Simulation summary

Compound; Space group; System; Method; Work function [eV]
manganese iron silicide Mn3FeSi4; #146; (11-20) surface plane, outermost layer Si, subsurface MnSi; DFT (r2SCAN); 4.9